compound; space group; functional; lowest optical-branch frequency at the BZ center (negative for an imaginary mode) [cm⁻¹]
ZrTi2Al4; I4/mmm; PET-OMAD-S (machine-learned potential); 133.5